Computed values

Compound; Case; Functional; Remark; Log10 of the rate constant of crossing the barrier in s⁻¹ (from the adsorbed state, 25 °C); Log10 of the rate constant of crossing the barrier in s⁻¹ (from the adsorbed state, 250 °C); Log10 of the rate constant of crossing the barrier in s⁻¹ (from the adsorbed state, 600 °C)
Si(100)-(2×1), with one H on each dimer atom; "etch step (*Ge)2(*SiH)SiF + HF(g) + H2O(g) → (*Ge)2SiF2 + *SiH2 + H2O(g) (HF breaking the Si-Si dimer bond, with H2O as the proton's relay; Ge in place of two of the site's Si neighbours), 1.18 nm² cell"; transition-state theory on rev-vdW-DF2//r2SCAN+rVV10; r2SCAN+rVV10 missed its lab check on barriers; -5.5; 1.6; 5.3
amorphous SiO2 (4.1 OH/nm²); etch step (*O)2SiF(OH) + HF(g) + HF(g) → (*O)SiF2(OH) + *OH + HF(g) (HF breaking the Si-O back bond, with a second HF as the proton's relay), initial bond lengths at one Si site: Si–F 1.59 Å, Si–O 1.59, 1.61, 1.63 Å, cell area 1.45 nm²; transition-state theory on r2SCAN+rVV10; "this method missed its lab check on barriers; one patch of a glass that a learned potential made; one site of one small amorphous model; the reference surface relaxed to a lower form; the surface is metastable, as it has a lower form"; -0.9; 4.3; 7.0